{"compound": "Hf2Co3GeSi3", "space_group": "Amm2", "method": "MACE-MPA-0 (machine-learned potential)", "B_0 [GPa]": 163}
{"compound": "ordered InSb0.75As0.25", "space_group": "P-43m", "method": "PBE", "remark": "doubtful", "theoretical Vickers hardness (H_v, empirical model) [GPa]": 2.476, "longitudinal sound speed in the polycrystalline material [km s⁻¹]": 3.378, "isotropic aggregate V_S [km s⁻¹]": 1.756, "Debye temperature Θ_D from the average sound velocity [K]": 178.7}